[r²SCAN ΔSCF on r²SCAN+rVV10 geometries] clean AlN(101̄0) slab, surface N atom (bonded to 4 Al; 0.1 Å below the adsorbate-free surface's top heavy atom) beside the adsorbed product of the step MoO2Cl2 → MoO2Cl* + Cl*, θ = 1.08 nm⁻² (remark: its lab check passed, but had no case like this; the product may have lower forms): core-level N 1s binding energy (from the vacuum level of the adsorbate-free surface, calibrated to one measured line) = 400.93 eV, core-level N 1s binding-energy shift (relative to the substrate's own line) = -0.18 eV, initial-state part of the N 1s shift (relative to the substrate's own line) = -0.36 eV, final-state (screening) part of the N 1s shift (relative to the substrate's own line) = 0.18 eV
[PBE0-D3(BJ)//ωB97X-D3(BJ)] gas-phase dissociative ionization e⁻ + Si2H5(NiPr2) → SiH3SiH2NCH(CH3)2⁺ (rearranged) + iPr + 2 e⁻, parent molecule: (diisopropylamino)disilane (remark: not checked against measurements): thermochemical threshold energy at 0 K = 7.89 eV